rev-vdW-DF2 gives the reaction TiCpCl3(g) + 2 SiH3CH3(g) → TiSi2(s) + CpH(g) + 2 CH4(g) + 3 HCl(g) (remark: this method missed its lab check, putting depositions too far uphill) a reaction energy (electronic) of 2.29 eV, a ΔG_rxn (200 °C, each gas at 1 bar) of 0.70 eV, a ΔG_rxn (300 °C, each gas at 1 bar) of 0.36 eV and a ΔG_rxn (400 °C, each gas at 1 bar) of 0.03 eV.

r2SCAN+rVV10 on rev-vdW-DF2 geometries gives an ordered monolayer of the phosphonic acid C6H7O3P (R-PO(OH)2 → RPO3H* + ½ H2, R = phenyl) on bare ZrN(100) (4.77 molecules per nm², 2 per cell) (remark: this kind of calculation missed its lab check; such changes were mostly too negative) a WF shift vs. uncoated substrate of 0.09 eV.